DFT results

compound & symmetry & case & theory & remark & result \\
\hline
zircon-type HfSiO$_4$ & - & palladium in an interstitial position (Pd$_{\mathrm{i}}$) & DD-RSH-CAM & a lower state may be missing; less sure for a partly filled d or f shell; the carriers may be the host's own; a charge may not be stable; this method missed its lab check & (4−/2−) CTL above the VBM 8.12 eV; (4−/2−) CTL below the CBM 0.78 eV \\
InGaZnO4 & P2/m & W on In's site next to a vacancy of Ga, with its cations ordered, on the In site with 6 O neighbours at a mean 2.19 Å, net spin 2 μB at charge +2 and 1 μB at charge +1 & DFT-HSE06 & - & (+/2+) CTL above the VBM 0.69 eV; (+/2+) CTL below the CBM 2.33 eV \\
α-quartz SiO$_2$ & - & complex formed by arsenic substituting for silicon and gallium substituting for silicon (AsSi–GaSi), in its lowest form at each charge & HSEsol & the pair may not be bound; its two charges lie on unlike sites or axes; not checked against measurements & (2−/0) CTL above the VBM 5.48 eV; pressure derivative of the (0/-2) level position above the valence-band maximum 65 meV/GPa; shift per unit pressure of the (0/-2) trap depth measured from the conduction band edge, E$_C$ − E$_T$ 39 meV/GPa \\
monoclinic Ga$_2$O$_3$ & - & complex formed by zinc substituting for gallium and hydrogen in an interstitial position (Zn$_{\mathrm{Ga}}$–H$_{\mathrm{i}}$), on the Ga site with 4 O neighbours at a mean 1.84 Å, net spin 1 μB at charge +1 and 0 μB at charge 0 & DFT-r2SCAN & this method missed its lab check & (0/+) CTL above the VBM 0.04 eV; (0/+) CTL below the CBM 2.99 eV \\
3C-SiC & - & ruthenium substituting for silicon (RuSi), net spin 1 μB at charge +1 and 0 μB at charge 0 & DFT-r2SCAN & this method missed its lab check & (0/+) CTL above the VBM 0.55 eV; (0/+) CTL below the CBM 1.17 eV \\
hexagonal La2O3 & P-3m1 & Sc on La's site, net spin 0 μB at charge 0 and 1 μB at charge -1 & HISS & the host itself traps this carrier about as well; this method missed its lab check & (−/0) CTL above the VBM 5.55 eV; (−/0) CTL below the CBM 0.34 eV \\
ordered AlSb$_{0.5}$As$_{0.5}$ & P$\bar{4}$m2 & titanium substituting for aluminum (TiAl), an ordered alloy & DD-RSH-CAM & spin-orbit coupling matters here, and is left out; less sure for a partly filled d or f shell; a charge may not be stable; this method missed its lab check & (0/+) CTL above the VBM 0.05 eV; (0/+) CTL below the CBM 1.37 eV \\
ordered In$_{0.75}$Al$_{0.25}$As & P$\bar{4}$3m & argon in an interstitial position (Ar$_{\mathrm{i}}$), an ordered alloy & r2SCAN+rVV10 with HSE06 band edges & the carriers may be the host's own; a charge may not be stable; a lower state may be missing; spin-orbit coupling matters here, and is left out & (0/2+) CTL above the VBM 0.19 eV; (0/2+) CTL below the CBM 0.85 eV \\
Al7 B1 N8 & Cm & platinum in an interstitial position (Pt$_{\mathrm{i}}$), an ordered alloy & r2SCAN with HSE06 band edges & a lower state may be missing; spin-orbit coupling matters here, and is left out; less sure for a partly filled d or f shell; the host's gap may be too narrow & (+/2+) CTL above the VBM 0.96 eV; (+/2+) CTL below the CBM 4.13 eV; (0/+) CTL above the VBM 1.49 eV; (0/+) CTL below the CBM 3.59 eV; (2−/0) CTL above the VBM 4.62 eV; (2−/0) CTL below the CBM 0.46 eV \\
rhombohedral LaAlO3 & R-3c & B on O's site & r2SCAN with HSE06 band edges & r2SCAN misplaces the host's 4f levels; the host's gap may be too narrow & (2+/3+) CTL above the VBM 3.33 eV; (2+/3+) CTL below the CBM 1.99 eV; (−/2+) CTL above the VBM 3.66 eV; (−/2+) CTL below the CBM 1.66 eV; (2−/−) CTL above the VBM 4.34 eV; (2−/−) CTL below the CBM 0.98 eV \\
rutile (TiO$_2$) & - & copper substituting for titanium (CuTi), net spin 1 μB at charge -2 and 0 μB at charge -3 & HISS & depends on the cell's size; this method missed its lab check & (3−/2−) CTL above the VBM 3.60 eV; (3−/2−) CTL below the CBM 0.56 eV \\
GaAl3P4 & P-43m & Ir on Ga's site, an ordered alloy & r2SCAN with HSE06 band edges & spin-orbit coupling matters here, and is left out; less sure for a partly filled d or f shell & (+/2+) CTL above the VBM 0.39 eV; (+/2+) CTL below the CBM 1.92 eV; (0/+) CTL above the VBM 1.03 eV; (0/+) CTL below the CBM 1.28 eV; (−/0) CTL above the VBM 1.46 eV; (−/0) CTL below the CBM 0.85 eV \\